{"formula": "a polycrystalline L12 Al3Sc interconnect line with no liner", "case": "trench twice as deep as wide, 295 K, diffuse walls, grains as long as the conductor is wide", "xc": "r²SCAN + a Boltzmann-Landauer line model", "remark": "not checked against measurements; some of the line model's inputs missed their lab checks; the grain boundaries' resistance may depend on the cell", "total ρ, 8 nm wide trench [μΩ·cm]": 41.2, "total ρ, 10 nm wide trench [μΩ·cm]": 34.2, "total ρ, 15 nm wide trench [μΩ·cm]": 24.8, "total ρ, 20 nm wide trench [μΩ·cm]": 20.1, "total ρ, 50 nm wide trench [μΩ·cm]": 11.6}
{"formula": "the first transition state in the aqueous cleavage of the Zn-O bond of Zn(OH)(H2O)2-OGa(OH)2(H2O) (a cluster model of an oxide of In, Ga, Zn or Sn, such as IGZO or ITO) by HF2⁻", "case": "3 further explicit waters, etchant at 1 mol/L, a path on which the metal first binds the new group; at this point: Zn-F forms", "xc": "ωB97M-V/SMD//B3LYP-D4", "Zn–O(leaving group) Wiberg bond index": 0.17, "net atomic charge of the zinc centre from intrinsic atomic orbitals [e]": 1.57, "leaving-oxygen IAO charge [e]": -0.98, "forming-bond Zn–F Wiberg index": 0.04}
{"formula": "a-InGaZnO4 model prepared by cooling at 270 K/ps", "case": "O atom (bonded to 1 Ga and 3 Zn; 2.64 Å from the defect) at an O vacancy holding one H (charge -1; as H on metal; the missing O was bonded to 1 In, 1 Ga and 2 Zn; nearest metals Zn at 1.8 Å, In at 2.0 Å, Ga at 2.2 Å, Zn at 2.3 Å and In at 3.4 Å)", "xc": "HSE06 on r²SCAN geometries", "remark": "such values missed their lab check; a learned potential made the glass; it may ionize in a larger cell; metals trap two of the electrons, and in HSE06 such forms are almost never as stable as charge +1; includes a lasting rearrangement of the glass", "¹⁷O quadrupole coupling constant (C_Q) [MHz]": -2.41}
{"formula": "amorphous HfO2 with 6.7 OH per nm²", "case": "C atom (bonded to 3 H and C; one of 3 alike) of intact adsorbed NEt3, coverage 0.84 per nm²", "xc": "HSE06 ΔSCF on r²SCAN+rVV10 geometries", "remark": "its lab check passed, but had no case like this; one small patch, and a learned potential made the glass", "C 1s XPS peak position on a binding-energy scale zeroed at the adsorbate-free surface's vacuum level and calibrated with one measured line [eV]": 289.65}
{"formula": "tetragonal (P42/nmc) HfO2:In with In at a cation-site fraction of 6.25% and compensating V_O at an O-site fraction of 1.56%", "case": "coherent with the (111) plane of the polar phase at 0% biaxial strain, in its own most stable orientation, one SQS supercell (Hf30In2O63)", "xc": "r²SCAN+rVV10", "remark": "the tetragonal cell is distorted, and is tetragonal only on average", "mean In charge state from Bader partitioning, positive for electron loss [e]": 2.00, "mean Hf charge state from Bader partitioning, positive for electron loss [e]": 2.73, "mean O charge state from Bader partitioning, positive for electron loss [e]": -1.37}
{"formula": "aqueous cleavage of the Si-O bond of Si(CH3)3-OSi(OH)3 (a cluster model of a silylated oxide or low-k film) by two HF", "case": "direct reaction with 1 M pre-associated etchant without forming an adduct, 3 extra explicit solvent waters", "xc": "r²SCAN-D4/SMD//B3LYP-D4", "remark": "this method missed its lab check; the change with temperature is unreliable", "base-10 logarithm of the per-bond Eyring rate in s⁻¹ at 80 °C and a pre-associated etchant concentration of 1 mol L⁻¹": -1.6}
{"formula": "amorphous mixed oxide of indium, gallium and zinc in the atomic proportions 3:1:2", "case": "O atom (bonded to 1 In and 2 Zn at 1.89 to 2.04 Å), non-defective cell, melt-quench realization 1", "xc": "DFT (r2SCAN)", "remark": "such values missed their lab check; a learned potential made the glass", "¹⁷O quadrupole coupling constant (C_Q) [MHz]": 4.22, "asymmetry parameter of the nuclear quadrupole interaction": 0.89}
{"formula": "single W adatom on the Cu(111) surface alloy with 25 at.% Zn in the outermost layer", "xc": "transition-state theory on RPBE with r²SCAN+rVV10's prefactor", "remark": "not checked against measurements; the added element's arrangement is assumed", "hopping rate per path in the easiest direction at 25 °C [s⁻¹]": 1.8e+08, "hopping rate per path in the easiest direction at 100 °C [s⁻¹]": 1.1e+09, "hopping rate per path in the easiest direction at 250 °C [s⁻¹]": 8.2e+09, "hopping rate per path in the easiest direction at 400 °C [s⁻¹]": 2.5e+10}
{"formula": "zinc blende GaN doped with Ge on 6.25% of cation sites, charge-compensated by cation vacancies on 2.08% of cation sites", "case": "stress-free, Ga44Ge3N48 SQS supercell, one configuration", "xc": "DFT (r2SCAN)", "remark": "not checked against measurements", "energy above the wurtzite phase [meV per formula unit]": 18.2}
{"formula": "polar o-ZrO2 co-doped on the cation sublattice with La (6.25%) and Mo (3.12%)", "case": "mechanically free, single Zr29La2MoO64 SQS, monodomain, long axis as 1, polarization as 3, sign of P taken from the fluorite reference", "xc": "hybrid DFT (HSE06)", "remark": "not checked against measurements", "piezoelectric stress constant e33 [C m⁻²]": -1.46, "piezoelectric stress constant e31 [C m⁻²]": -2.34, "piezoelectric stress constant e32 [C m⁻²]": -1.79, "piezoelectric stress constant e15 [C m⁻²]": -0.43, "piezoelectric stress constant e24 [C m⁻²]": 0.58}
{"formula": "amorphous mixed oxide of indium, gallium and zinc in the atomic proportions 2:1:1", "case": "O atom (bonded to 1 In, 1 Ga and 2 Zn; 2.91 Å from the defect) at interstitial H (charge -1; as H on metal; nearest metals Zn at 1.6 Å, In at 2.0 Å, In at 2.4 Å, Zn at 2.8 Å and Ga at 3.7 Å)", "xc": "HSE06 on r²SCAN geometries", "remark": "such values missed their lab check; a learned potential made the glass; usually not the lowest form at this charge; includes a lasting rearrangement of the glass; the sign means little, as η is near 1", "¹⁷O quadrupole coupling constant (C_Q) [MHz]": -2.94}
{"formula": "a-SiO2 with an OH site density of 4.1 sites/nm²", "case": "reaction Ru(PhEt)(Et-chd) → Ru(PhEt)* + Et-chd (Ru(PhEt)(Et-chd) = (1-ethyl-1,4-cyclohexadiene)(ethylbenzene)ruthenium) at a full inhibitor layer of butylphosphonic acid (bound by BuPO3H2 + OH* → PC4H10O3* + H2O; 3.4 per nm²), surface cell area 1.45 nm²", "xc": "r²SCAN+rVV10", "remark": "not checked against measurements; from a constrained structure, not a true saddle; one patch of a glass that a learned potential made; the constraint may raise the top; the slab has a lower form; the true top may be higher", "ETS relative to the separated reactants [eV]": 3.47, "activation barrier from the adsorbed state [eV]": 4.41, "ETS(inhibited) − ETS(uninhibited), each at its best site [eV]": 3.16}
{"formula": "formation of SiBr3* and an adsorbed chlorine atom from SiBr3Cl* on silicon-terminated C49-type TiSi2(021) (Miller indices for a < c < b)", "xc": "optB88-vdW//rev-vdW-DF2", "remark": "not checked against measurements", "energy of reaction with all species adsorbed separately [eV]": -1.21}
{"formula": "gas-phase silyl group transfer between SiBr4 and Si2H6 producing SiH3SiBr3 and SiH3Br", "xc": "ωB97M-V//ωB97X-D3(BJ)", "ratio of the Eckart tunneling-corrected to the uncorrected rate constant for the highest TS at 100 °C": 1, "ratio of the Eckart tunneling-corrected to the uncorrected rate constant for the highest TS at 200 °C": 1, "ratio of the Eckart tunneling-corrected to the uncorrected rate constant for the highest TS at 300 °C": 1, "ratio of the Eckart tunneling-corrected to the uncorrected rate constant for the highest TS at 400 °C": 1}
{"formula": "Rh(C2H4)2Cp adsorbed on Rh(111) precovered with 3.8 NH per nm²", "case": "supercell area of 1.57 nm²", "xc": "r²SCAN+rVV10//rev-vdW-DF2", "remark": "the same calculation in rev-vdW-DF2 missed its lab check on clean surfaces; the slab's lower magnetic state isn't used", "formation energy (against Rh(C2H4)2Cp(g)) [eV]": -1.21, "shift in adsorption energy vs. the clean surface (positive if weaker) [eV]": 0.57}
{"formula": "the product complex of the gas-phase ligand exchange Cu(acac)2 + AlH3 → CuH(acac) + AlH2(acac)", "case": "doublet; acac: acetylacetonate", "xc": "ωB97X-D3(BJ)", "Cu–O separation for the bond that undergoes scission in the reaction [Å]": 3.75, "bond order (Mayer) of the Cu–O bond broken on going from reactants to products": 0.00, "Al–H separation for the bond that undergoes scission in the reaction [Å]": 3.92, "bond order (Mayer) of the Al–H bond broken on going from reactants to products": 0.00, "distance between the Cu and H atoms that become bonded in the reaction [Å]": 1.52, "Mayer bond order of the new Cu–H bond made by the reaction": 0.92}
{"formula": "alpha-Al2O3", "sg": "R-3c", "case": "C on O's site next to a vacancy of O, charge +1, spin 1/2, about C1 symmetry, nucleus: Al with 4 O at 1.77 to 2.03 Å and 1 C at 1.87 Å, 1.87 Å from the atom with the most spin", "xc": "r²SCAN on HSE06 geometries", "²⁷Al CQ [MHz]": -16.4, "integrated spin magnetization in the atom's Voronoi volume [electrons]": 0.002}
{"formula": "Al5W", "sg": "P6322", "case": "off-center Cl on W's site", "xc": "DFT (r2SCAN)", "remark": "not checked against measurements", "defect formation energy relative to the lowest-energy Cl site at the Al-rich limit where a native defect becomes spontaneous [eV]": 0.00, "defect formation energy relative to the lowest-energy Cl site at the W-rich limit where a native defect becomes spontaneous [eV]": 2.00, "formation energy above that of the most favorable Cl site, for chemical potentials at the middle of their allowed range [eV]": 0.41}
{"formula": "bare Pt(111)", "case": "one impact of a neutral 4 eV Xe atom, incident at 45° from the normal, on a line that passes 1.61 Å from Pt at the top and 1.20 Å from Pt at the top, slab at 0 K, at the moment of the greatest force on the projectile", "xc": "r²SCAN molecular dynamics", "remark": "one trajectory, not a mean", "force F exerted on the projectile [eV/Å]": 4.8, "projectile distance to the closest platinum atom [Å]": 2.38, "projectile depth below the topmost host atom (negative if above) [Å]": -2.17, "instantaneous projectile kinetic energy [eV]": 2.62}
{"formula": "clean Mo(110)", "case": "C atom (in C2H5; bonded to 3 H and C, and to Mo of the surface) of the adsorbed product of the step ZnEt2 → ZnEt* + Et*, adsorption density 0.89 nm⁻²", "xc": "r²SCAN ΔSCF on r²SCAN+rVV10 geometries", "remark": "its lab check passed, but had no case like this; the product may have lower forms", "C 1s BE (vs. EF, one-point calibration to experiment) [eV]": 284.97}
{"formula": "O vacancy holding one H in amorphous Ga-Zn oxide (Ga:Zn = 5:1)", "case": "average over 17 sites with 3 Ga around the site", "xc": "hybrid DFT (HSE06)", "remark": "a learned potential made the glass; not checked against measurements", "ΔE‡ of the lowest-barrier hop from H on metal to hydroxyl, defect charge +1 [eV]": 1.20}
{"formula": "CH3C(O)2CC(CH)O(ads) → CH3C(O)O(ads) + CHC(C)O(ads) on Ru(10-15)", "xc": "r²SCAN+rVV10//rev-vdW-DF2", "remark": "the same calculation in rev-vdW-DF2 missed its lab check", "activation barrier relative to the adsorbed reactant [eV]": 0.72}
{"formula": "Sb-doped 3C-SiC (F-43m, 7.6×10²⁰ cm⁻³, 1.56% of Si sites substituted)", "case": "without spin-orbit coupling, periodic arrangement of neutral dopant atoms, undoped bulk r2SCAN cell dimensions", "xc": "HSE06 on r²SCAN geometries", "remark": "not checked against measurements", "number of conduction-band electrons per donor": 1, "calculated band gap of the pristine host [eV]": 2.223}
{"formula": "beta-carborundum", "case": "Ge substitutional on Si (Ge_{Si}), minimum-energy configuration at every charge state", "xc": "DD-r²SCAN", "remark": "not checked against measurements", "relaxation volume ΔV_rel of the 0 charge state [Å³]": 2.9, "rate of change of formation energy with (001) in-plane biaxial tensile strain at charge 0 [meV/%]": -57, "slope of defect formation energy vs. axial tensile strain, uniaxial stress in the [110] direction, q = 0 [meV/%]": -30}